Calculated properties

At the r²SCAN+rVV10 level, HgZn4Te5 (R3m) (remark: doubtful: it includes the strain energy of another functional's geometry) shows a ΔHf of -0.44 eV per atom.
According to N12, Hf3VFe4 (P4/mmm) has a volume of 14.0 Å^3/atom.